Crystal & Space group & Functional & Volume [Å³/atom] \\
\hline
GaB7In4P8As4 & Fmm2 & PET-OMat-S (machine-learned potential) & 17 \\
Sr2Ca6Si3Ge & Pm & PET-OMat-S+D3(BJ) (machine-learned potential) & 28 \\